We ran DFT-PBEsol on the (010) surface of Co6Ga5Ge in Cmmm (12.1 Å film) and found that its mean distance to the nearest neighbour is 2.408 Å, its distance between the film's outermost nuclei is 10.65 Å and its shortest distance between two atoms is 2.320 Å.

When Ir8Nb (100) in I4/mmm (8.2 Å film) is calculated with DFT (r2SCAN), the mean distance to the nearest neighbour is 2.619 Å, the distance between the film's outermost nuclei is 6.649 Å and the shortest distance between two atoms is 2.582 Å.

We ran DFT (r2SCAN) on C2GaInV4 (11-20) in P-6m2 (4.4 Å film) and found that its mean distance to the nearest neighbour is 2.126 Å, its distance between the film's outermost nuclei is 3.231 Å and its shortest distance between two atoms is 1.910 Å.

We ran hybrid DFT (HSE06) on Ac2MgO4 (100) in I4/mmm (5.9 Å film) and found that its mean distance to the nearest neighbour is 2.144 Å, its distance between the film's outermost nuclei is 4.412 Å and its shortest distance between two atoms is 1.972 Å.

When an atomically thin sheet of SiSnTe3 in P-31m (2 layers) is calculated with r²SCAN+rVV10, the mean distance to the nearest neighbour is 2.584 Å, the height between the outermost atoms is 11.12 Å and the mean spacing of the layers is 7.185 Å.

When a film, in (11-20) orientation, of HfP2Y (about 8 Å thick (on the ordered crystal's own axes), with Lu for the outermost Y) is calculated with DFT-PBEsol, the mean distance to the nearest neighbour is 2.568 Å, the height between the outermost atoms is 5.920 Å and the distance from a replaced site to the nearest atom of the rest of the film is 2.626 Å.

We ran DFT (r2SCAN) on C2InSiTi4 (11-20) in P-6m2 (6.1 Å film) and found that its mean distance to the nearest neighbour is 2.184 Å, its distance between the film's outermost nuclei is 4.617 Å and its shortest distance between two atoms is 1.974 Å.

We ran DFT (r2SCAN) on Au3Cu2Zn3 (10-10) in P-62m (12.1 Å film) and found that its mean distance to the nearest neighbour is 2.562 Å, its distance between the film's outermost nuclei is 10.16 Å and its shortest distance between two atoms is 2.490 Å.

When BCrZr (001) in P4/nmm (20.1 Å film) is calculated with DFT (r2SCAN), the mean distance to the nearest neighbour is 2.341 Å, the distance between the film's outermost nuclei is 18.24 Å and the shortest distance between two atoms is 2.224 Å.

When lanthanum diarsenide (001) in P21/c (5.1 Å film) is calculated with hybrid DFT (HSE06), the mean distance to the nearest neighbour is 2.656 Å, the distance between the film's outermost nuclei is 3.343 Å and the shortest distance between two atoms is 2.504 Å.

We ran DFT (r2SCAN) on Co2MoSi3Ti3 (010) in Amm2 (10.7 Å film) and found that its mean distance to the nearest neighbour is 2.402 Å, its distance between the film's outermost nuclei is 9.481 Å and its shortest distance between two atoms is 2.245 Å.

When CdNa2Se4Si (100) in I-42m (11.2 Å film) is calculated with hybrid DFT (HSE06), the mean distance to the nearest neighbour is 2.538 Å, the distance between the film's outermost nuclei is 10.37 Å and the shortest distance between two atoms is 2.292 Å.